[DFT-r2SCAN] CsCl-type RhAl(110) with an ordered adlayer of one H atom per primitive surface cell, primitive surface cell (remark: the layer's order was imposed): mean Rh-H bond length between added atoms and the substrate = 1.85 Å